We ran r2SCAN meta-GGA on Ba2Pt4SnAs3 (P-4m2) and found that its DOS at EF is 0.57 per eV per atom.
When Pt2IrSe6 (C2/m) is calculated with r2SCAN+rVV10, the DOS at EF is 0.31 per eV per atom.
When BaAl2 (Fd-3m) is calculated with r2SCAN meta-GGA, the DOS at EF is 0.52 per eV per atom.
When CaCuSi3 (I4mm) is calculated with r2SCAN meta-GGA, the DOS at EF is 0.18 per eV per atom.